First-principles data

Formula  Space group  Theory  B0 [GPa]
CaLa3Y3  P-1  r2SCAN  28
Mg4InSn5  P4/mmm  r2SCAN  47
PtCu7  Fm-3m  r2SCAN  178
Na2CoGeO4  Pc  r²SCAN+U  77
Mn2V3O8  C2/m  r²SCAN+U  149
SrAl2GeO6  C2/c  r2SCAN  58
Ca2Ni4RhGe3  P-4m2  r2SCAN  115
La9ScSn2  P4/mmm  r2SCAN  35
Pd2ZnIn  Fm-3m  r2SCAN  146
V11W2  R-3m  r2SCAN  178
LaAg2In  Fm-3m  r2SCAN  72
FePd2Pt5  I4/mmm  r2SCAN  232